When W_C in 4H-SiC (polytype 4H, h site, charge q = +2, relaxed off-site into a configuration resembling W_i–V_C, free-carrier scattering omitted, defect density 1e20/cm³, temperature 300 K, relaxation-time approx.) is calculated with r²SCAN + T-matrix and Boltzmann transport (remark: this method missed its lab check on dopants that give free carriers; the defect's scattering is probably a little low), the frequency below which phonons contribute 50% of κL is 2.1 THz and the phonon MFP at 50% thermal conductivity accumulation is 540 nm.

We ran r²SCAN + T-matrix and Boltzmann transport on Na_Ga in GaN (gallium nitride) (charge state +1, 3 unpaired electrons, free-carrier scattering neglected, defect concentration 1 × 10²⁰ cm⁻³, T = 300 K, RTA) (remark: this method missed its lab check on dopants that give free carriers; the defect's scattering is probably a little low; leaves out scattering by the defect's spin or reorientation; the change in the bonds probably reaches beyond the atoms calculated; sensitive to a small gap between the defect's levels) and found that its frequency below which phonons contribute 50% of κL is 1.9 THz and its phonon MFP at 50% thermal conductivity accumulation is 660 nm.